Calculated properties

Q: What does DFT (r2SCAN) give for PtSc$_{2}$Ge$_{6}$ [#65]?
A: The bulk modulus B$_{0}$ is 92 GPa.

Task: estimate the DFT (r2SCAN) result for Be$_{29}$La$_{2}$Si$_{4}$ [#150].
Answer: bulk modulus B$_{0}$ 109 GPa

Task: estimate the DFT (r2SCAN) result for Rh$_{2}$Lu$_{2}$CaGeSi$_{2}$ [#36].
Answer: bulk modulus B$_{0}$ 106 GPa

Task: estimate the r2SCAN+rVV10 result for SrAl2Te4 [Fddd].
Answer: bulk modulus B$_{0}$ 30 GPa

Q: What does DFT (r2SCAN) give for Mn9Al [P4/mmm]?
A: The bulk modulus B$_{0}$ is 83 GPa.

Task: estimate the DFT (r2SCAN) result for Al$_{4}$CuBiAg$_{2}$O$_{12}$ [#47].
Answer: bulk modulus B$_{0}$ 219 GPa

Task: estimate the r2SCAN+rVV10 result for HgB$_{4}$As$_{4}$S [#82].
Answer: bulk modulus B$_{0}$ 108 GPa

Q: What does DFT (r2SCAN) give for ordered Hf$_{0.25}$Zr$_{0.75}$SnO$_{3}$ [#7]?
A: The bulk modulus B$_{0}$ is 44 GPa.

Q: What does DFT (r2SCAN) give for AlLi$_{3}$O$_{2}$ [#164]?
A: The bulk modulus B$_{0}$ is 64 GPa.

Task: estimate the r2SCAN+rVV10 result for GaSbTe$_{2}$ [#62].
Answer: bulk modulus B$_{0}$ 20 GPa

Task: estimate the DFT (r2SCAN) result for BaSiC$_{3}$ [#191].
Answer: bulk modulus B$_{0}$ 105 GPa

Q: What does DFT (r2SCAN) give for K2MgI2Br2 [I4/mmm]?
A: The bulk modulus B$_{0}$ is 18 GPa.

Q: What does DFT (PBEsol) give for pyrochlore TaTlO$_{3}$?
A: The bulk modulus B$_{0}$ is 142 GPa.

Task: estimate the DFT (r2SCAN) result for MgWSiN4 [R3].
Answer: bulk modulus B$_{0}$ 147 GPa

Q: What does DFT (r2SCAN) give for PdBa$_{2}$ [#164]?
A: The bulk modulus B$_{0}$ is 13 GPa.

Task: estimate the DFT (r2SCAN) result for Cu$_{3}$Cs$_{3}$Sb$_{2}$O$_{8}$ [#166].
Answer: bulk modulus B$_{0}$ 20 GPa